Computed values

## rhombohedral Nb2CSe2 in R-3m, no. 166, +2% biaxial strain in (0001), no Poisson relaxation
r2SCAN+D3(BJ) results
remark: doubtful: the average over energy may be far from the value at the Fermi level itself, and can even change the other way
electronic DOS in a window of about ±0.2 eV centered on the Fermi energy: 0.241 states/eV per atom

## trigonal HfZrSe2Te2 in P-3m1, no. 164
r2SCAN+D3(BJ) results
electronic DOS in a window of about ±0.2 eV centered on the Fermi energy: 0.210 states/eV per atom

## tetragonal Mg5Pd4Pt in P4/mmm, no. 123, strained +1.12% in shear between [100] and [001]
GGA-PBEsol results
remark: doubtful
electronic DOS in a window of about ±0.2 eV centered on the Fermi energy: 0.253 states/eV per atom

## tetragonal TiMnSb in P4/nmm, no. 129, strained +2.25% in shear between [001] and [100]
GGA-PBEsol results
electronic DOS in a window of about ±0.2 eV centered on the Fermi energy: 0.579 states/eV per atom
strain-induced change in total energy: 0.643 meV/atom
shear stress: 0.523 GPa

## rhombohedral GaCoF6 in R-3, no. 148
TM results
electronic DOS in a window of about ±0.2 eV centered on the Fermi energy: 0.639 states/eV per atom
spin polarization around the Fermi energy: -99.98 %
largest atomic spin magnetic moment: 3.175 μ_B

## orthorhombic Au3Ga in Immm, no. 71
LDA results
electronic DOS in a window of about ±0.2 eV centered on the Fermi energy: 0.235 states/eV per atom
average Fermi velocity: 8.360 10⁵ m/s

## tetragonal Sc5Co4Sn in P4/mmm, no. 123
optPBE-vdW results
electronic DOS in a window of about ±0.2 eV centered on the Fermi energy: 0.535 states/eV per atom
spin polarization around the Fermi energy: 7.40 %
largest atomic spin magnetic moment: 0.451 μ_B

## tetragonal BaPtCdGa2 in I-4m2, no. 119, fixed BaPtZnGa2 cell
GGA-PBEsol results
electronic DOS in a window of about ±0.2 eV centered on the Fermi energy: 0.688 states/eV per atom

## monoclinic Sn3Te4 in C2/m, no. 12, pressure: 4.5 GPa
GGA-PBEsol results
electronic DOS in a window of about ±0.2 eV centered on the Fermi energy: 0.320 states/eV per atom

## Ni6AgAu in P4/mmm, spins ferromagnetic
WC results
electronic DOS in a window of about ±0.2 eV centered on the Fermi energy: 1.500 states/eV per atom
spin polarization around the Fermi energy: -76.84 %
largest atomic spin magnetic moment: 0.559 μ_B

## orthorhombic Cu2SnC2 in Imm2, no. 44
LDA results
electronic DOS in a window of about ±0.2 eV centered on the Fermi energy: 0.337 states/eV per atom

## monoclinic InGa3N2As2 in Cm, no. 8, pressure: 3 GPa
vdW-DF-cx results
electronic DOS in a window of about ±0.2 eV centered on the Fermi energy: 0.076 states/eV per atom

## monoclinic MnAu6Li in C2/m, no. 12
r²SCAN results
electronic DOS in a window of about ±0.2 eV centered on the Fermi energy: 0.295 states/eV per atom
spin polarization around the Fermi energy: -15.22 %
largest atomic spin magnetic moment: 4.234 μ_B

## tetragonal RuPt3Al4 in P4/mmm, no. 123
BLYP results
electronic DOS in a window of about ±0.2 eV centered on the Fermi energy: 0.276 states/eV per atom

## orthorhombic Mg6CuGa in Amm2, no. 38, strained +1.5% in shear between [100] and [010]
r²SCAN results
remark: doubtful: the k-mesh, or the interpolation on it, may be too coarse
electronic DOS in a window of about ±0.2 eV centered on the Fermi energy: 0.266 states/eV per atom

## tetragonal Co2Cu2Al3 in I4mm, no. 107
r²SCAN results
electronic DOS in a window of about ±0.2 eV centered on the Fermi energy: 0.421 states/eV per atom
spin polarization around the Fermi energy: -16.56 %
largest atomic spin magnetic moment: 0.857 μ_B

## corundum-type V2O3 in R-3c, +1.12% shear strain between [0001] and [11-20]
r²SCAN results
electronic DOS in a window of about ±0.2 eV centered on the Fermi energy: 0.509 states/eV per atom
spin polarization around the Fermi energy: 100 %
largest atomic spin magnetic moment: 1.904 μ_B
strain-induced change in total energy: 0.291 meV/atom
shear stress: 0.832 GPa
expt.: unstrained V2O3 (R-3c): ordered moment = 1.2 μB (for V)

## cubic Pd2CuSn in Fm-3m, no. 225, pressure: 4 GPa
LDA results
electronic DOS in a window of about ±0.2 eV centered on the Fermi energy: 0.382 states/eV per atom
average Fermi velocity: 9.165 10⁵ m/s

## cubic CdSnBi2 in Fm-3m, no. 225, pressure: 6 GPa
GGA-PBEsol results
electronic DOS in a window of about ±0.2 eV centered on the Fermi energy: 0.556 states/eV per atom
average Fermi velocity: 9.163 10⁵ m/s

## Ta2Se in P4/nmm, -3% biaxial strain in the (001) plane
TPSS results
electronic DOS in a window of about ±0.2 eV centered on the Fermi energy: 0.739 states/eV per atom

## tetragonal BaNi3Si in P4/nmm, no. 129
GGA-PBEsol results
electronic DOS in a window of about ±0.2 eV centered on the Fermi energy: 0.765 states/eV per atom
modulus of rigidity (Hill average): 33.63 GPa
Hill-averaged Young's modulus: 90.42 GPa
C11: 111.0 GPa
C12: 83.78 GPa
C13: 84.11 GPa

## monoclinic Ga2Al2NSb3 in Cm, no. 8
r²SCAN results
electronic DOS in a window of about ±0.2 eV centered on the Fermi energy: 0.132 states/eV per atom

## SrZn2YTe4 in P2/m
r2SCAN+SOC results
electronic DOS in a window of about ±0.2 eV centered on the Fermi energy: 0.455 states/eV per atom

## TaMo4 in C2/m
GGA-PBEsol results
electronic DOS in a window of about ±0.2 eV centered on the Fermi energy: 0.514 states/eV per atom

## tetragonal Ti2MnIr2PdAl2 in P-4m2, no. 115, +2.4% biaxial strain parallel to (001)
GGA-PBEsol results
electronic DOS in a window of about ±0.2 eV centered on the Fermi energy: 0.366 states/eV per atom
average in-plane normal stress (+ tensile, − compressive): 5.705 GPa

## monoclinic Y2Fe2CGe2 in C2/m, no. 12
GGA-PBEsol results
electronic DOS in a window of about ±0.2 eV centered on the Fermi energy: 0.525 states/eV per atom

## PdCuIn2 in P-6m2
r²SCAN results
electronic DOS in a window of about ±0.2 eV centered on the Fermi energy: 0.427 states/eV per atom

## orthorhombic V3MnIr4 in Cmmm, no. 65
optPBE-vdW results
remark: doubtful
electronic DOS in a window of about ±0.2 eV centered on the Fermi energy: 0.863 states/eV per atom
spin polarization around the Fermi energy: -13.22 %
largest atomic spin magnetic moment: 2.326 μ_B

## hexagonal YPt2Sn in P63/mmc, no. 194, -1.5% [1-100] uniaxial strain
MS-PBEl results
electronic DOS in a window of about ±0.2 eV centered on the Fermi energy: 0.425 states/eV per atom

## tetragonal Fe5Co4Pt in P4/mmm, no. 123, +3.6% [001] uniaxial strain
LDA results
electronic DOS in a window of about ±0.2 eV centered on the Fermi energy: 0.871 states/eV per atom
spin polarization around the Fermi energy: -58.60 %
largest atomic spin magnetic moment: 2.801 μ_B

## tetragonal Nb3Se2 in I4/mmm, no. 139, +2% biaxial strain parallel to (001)
rev-vdW-DF2 results
electronic DOS in a window of about ±0.2 eV centered on the Fermi energy: 0.472 states/eV per atom
strain-induced change in total energy: 15.86 meV/atom
average in-plane normal stress (+ tensile, − compressive): 6.460 GPa

## tetragonal Ti2TaFe in P4/mmm, no. 123
GGA-PBEsol results
electronic DOS in a window of about ±0.2 eV centered on the Fermi energy: 0.829 states/eV per atom
average Fermi velocity: 3.426 10⁵ m/s